DFT results

Task: estimate the r²SCAN result for NdAlO3 in R-3c.
Answer: absolute ratio of negative- to positive-Grüneisen mode contributions to thermal expansion at 300 K, calculated with r²SCAN 0.00 %, r2SCAN full-QHA average linear CTE at 300 K 8.3 10⁻⁶/K and abs(mean αL(300–1000 K) − 5 × 10⁻⁶/K) by r²SCAN 4.69 10⁻⁶/K
In the lab, NdAlO3 (R-3c) shows a linear thermal expansion coefficient of 10 10⁻⁶/K (trigonal, single crystal).

Q: What does r²SCAN give for CrFe2As6 in P2/m?
A: The absolute ratio of negative- to positive-Grüneisen mode contributions to thermal expansion at 300 K, calculated with r²SCAN is 0.00 % and the r2SCAN full-QHA average linear CTE at 300 K is 11.7 10⁻⁶/K.

Q: What does r²SCAN give for LaFe2P2 in I4/mmm?
A: The absolute ratio of negative- to positive-Grüneisen mode contributions to thermal expansion at 300 K, calculated with r²SCAN is 0.00 % and the r2SCAN full-QHA average linear CTE at 300 K is 11.6 10⁻⁶/K.

Q: What does r²SCAN give for Lu2RuCu3Si4 in P-4m2?
A: The absolute ratio of negative- to positive-Grüneisen mode contributions to thermal expansion at 300 K, calculated with r²SCAN is 0.00 %, the r2SCAN full-QHA average linear CTE at 300 K is 11.4 10⁻⁶/K and the r2SCAN thermal pressure coefficient between 300 and 1000 K is 4.77 MPa/K.

Task: estimate the r²SCAN result for MgZn3O4 in Cm.
Answer: absolute ratio of negative- to positive-Grüneisen mode contributions to thermal expansion at 300 K, calculated with r²SCAN 22 %, r2SCAN full-QHA average linear CTE at 300 K 4.5 10⁻⁶/K and r2SCAN-calculated strength of the thermoelastic relaxation at 300 K 2.69 parts per thousand

Q: What does r²SCAN give for TiTa3B8 in P6/mmm?
A: The absolute ratio of negative- to positive-Grüneisen mode contributions to thermal expansion at 300 K, calculated with r²SCAN is 0.00 % and the r2SCAN full-QHA average linear CTE at 300 K is 6.5 10⁻⁶/K.

Task: estimate the r²SCAN result for CaNi2Al in P6_3/mmc.
Answer: absolute ratio of negative- to positive-Grüneisen mode contributions to thermal expansion at 300 K, calculated with r²SCAN 1 % and r2SCAN full-QHA average linear CTE at 300 K 12.0 10⁻⁶/K

Q: What does r²SCAN give for Li4TiO4 in Cmcm?
A: The absolute ratio of negative- to positive-Grüneisen mode contributions to thermal expansion at 300 K, calculated with r²SCAN is 0.00 %, the r2SCAN full-QHA average linear CTE at 300 K is 16.1 10⁻⁶/K and the product of the modulus of elasticity E and the squared mean coefficient of linear thermal expansion at 300 K from r²SCAN is 26.7 J/(m³ K²).

Task: estimate the r²SCAN result for Rh3CdB in Pm-3m.
Answer: absolute ratio of negative- to positive-Grüneisen mode contributions to thermal expansion at 300 K, calculated with r²SCAN 0.00 %, r2SCAN full-QHA average linear CTE at 300 K 10.2 10⁻⁶/K and per-kelvin thermal expansion mismatch stress on a silicon wafer (using the r2SCAN expansivity) 2.43 MPa/K

Task: estimate the r²SCAN result for Ti4GeSi3 in P21/m.
Answer: absolute ratio of negative- to positive-Grüneisen mode contributions to thermal expansion at 300 K, calculated with r²SCAN 0.00 % and r2SCAN full-QHA average linear CTE at 300 K 8.8 10⁻⁶/K

Q: What does r²SCAN give for Mn8Sn5 in Pnma?
A: The absolute ratio of negative- to positive-Grüneisen mode contributions to thermal expansion at 300 K, calculated with r²SCAN is 0.00 %, the r2SCAN full-QHA average linear CTE at 300 K is 19.2 10⁻⁶/K and the product of the modulus of elasticity E and the squared mean coefficient of linear thermal expansion at 300 K from r²SCAN is 33.4 J/(m³ K²).

Q: What does r²SCAN give for Li4Sr3Ge2N6 in C2/m?
A: The absolute ratio of negative- to positive-Grüneisen mode contributions to thermal expansion at 300 K, calculated with r²SCAN is 0.00 %, the r2SCAN full-QHA average linear CTE at 300 K is 14.7 10⁻⁶/K and the r2SCAN-calculated strength of the thermoelastic relaxation at 300 K is 18.08 parts per thousand.

Task: estimate the r²SCAN result for hexagonal FeInO3 in P63/mmc.
Answer: absolute ratio of negative- to positive-Grüneisen mode contributions to thermal expansion at 300 K, calculated with r²SCAN 3 % and r2SCAN full-QHA average linear CTE at 300 K 6.0 10⁻⁶/K

Q: What does r²SCAN give for ThCo2Ni3 in Cmmm?
A: The absolute ratio of negative- to positive-Grüneisen mode contributions to thermal expansion at 300 K, calculated with r²SCAN is 0.00 % and the r2SCAN full-QHA average linear CTE at 300 K is 14.9 10⁻⁶/K.

Q: What does r²SCAN give for BeTe in F-43m?
A: The absolute ratio of negative- to positive-Grüneisen mode contributions to thermal expansion at 300 K, calculated with r²SCAN is 0.00 % and the r2SCAN full-QHA average linear CTE at 300 K is 8.6 10⁻⁶/K.
As measured, it has a linear thermal expansion coefficient of 7.66 10⁻⁶/K (zinc blende, 300 K).

Q: What does r²SCAN give for Cr4GeS8 in F-43m?
A: The absolute ratio of negative- to positive-Grüneisen mode contributions to thermal expansion at 300 K, calculated with r²SCAN is 0.00 % and the r2SCAN full-QHA average linear CTE at 300 K is 10.0 10⁻⁶/K.